* intermetallic Y₃Au₂Zn₉ (space group Immm): r²SCAN bare conduction-electron plasma energy Ep 3.86 eV, minimum principal-axis bare plasma energy ħω_p,min 3.25 eV, energy of the lowest-lying plasmon 13.20 eV, −Re(ε)/Im(ε) at a wavelength of 633 nm 0.51, total solar absorptance of an opaque surface 35 %, T_lum (film thickness 10 nm) 26 %
* calcium platinum arsenide (CaPt₂As₂) (space group P4/nmm): r²SCAN bare conduction-electron plasma energy Ep 4.11 eV, minimum principal-axis bare plasma energy ħω_p,min 2.96 eV, energy of the lowest-lying plasmon 15.03 eV, −Re(ε)/Im(ε) at a wavelength of 633 nm 0.58, total solar absorptance of an opaque surface 43 %, T_lum (film thickness 10 nm) 41 %
* intermetallic Sc₄Co₃Ni (space group P4/mmm): r²SCAN bare conduction-electron plasma energy Ep 4.70 eV, minimum principal-axis bare plasma energy ħω_p,min 4.63 eV, energy of the lowest-lying plasmon 13.77 eV, total solar absorptance of an opaque surface 49 %, T_lum (film thickness 10 nm) 30 %, width of the photon-energy range with hyperbolic dispersion 0.00 eV
* intermetallic LaSc₃ (space group Imm2): r²SCAN bare conduction-electron plasma energy Ep 2.17 eV, minimum principal-axis bare plasma energy ħω_p,min 1.82 eV, energy of the lowest-lying plasmon 11.94 eV, −Re(ε)/Im(ε) at a wavelength of 633 nm 0.31, total solar absorptance of an opaque surface 36 %, T_lum (film thickness 10 nm) 21 %